1. tetragonal GeHg<sub>2</sub>Se<sub>4</sub> (space group I-4): the study of doping limits (r²SCAN, against HSE06's band edges) p-type doping limit above the VBM 0.43 eV, upper limit of the Fermi level under n-type doping, measured down from the CBM -0.37 eV
2. 2H-CSi: the study of doping limits (r²SCAN, against HSE06's band edges) p-type doping limit above the VBM -0.79 eV, upper limit of the Fermi level under n-type doping, measured down from the CBM -1.14 eV, max(n-type doping limit below CBM, p-type doping limit above VBM) -0.79 eV
3. GeSi6 (space group C2): the study of doping limits (r²SCAN, against HSE06's band edges) p-type doping limit above the VBM -0.69 eV, upper limit of the Fermi level under n-type doping, measured down from the CBM -0.84 eV
4. TlGa2AlAs4 (space group I-4): the study of doping limits (r²SCAN, against HSE06's band edges) p-type doping limit above the VBM -0.13 eV, upper limit of the Fermi level under n-type doping, measured down from the CBM -0.47 eV
5. monoclinic AgAuLiO<sub>4</sub>Ta (space group P2/c): the study of doping limits (r²SCAN, against HSE06's band edges) p-type doping limit above the VBM -0.59 eV, upper limit of the Fermi level under n-type doping, measured down from the CBM 1.03 eV
6. rock-salt CaSe (space group Fm-3m): the study of doping limits (r²SCAN+rVV10, against HSE06's band edges) p-type doping limit above the VBM -0.64 eV, upper limit of the Fermi level under n-type doping, measured down from the CBM -1.29 eV
7. cubic In<sub>3</sub>LuO<sub>6</sub> (space group Ia-3): the study of doping limits (r²SCAN, against HSE06's band edges) p-type doping limit above the VBM 0.93 eV, upper limit of the Fermi level under n-type doping, measured down from the CBM -1.31 eV
8. Na5InO4 (space group Pmmn): the study of doping limits (r²SCAN, against HSE06's band edges) p-type doping limit above the VBM 1.73 eV, upper limit of the Fermi level under n-type doping, measured down from the CBM -0.97 eV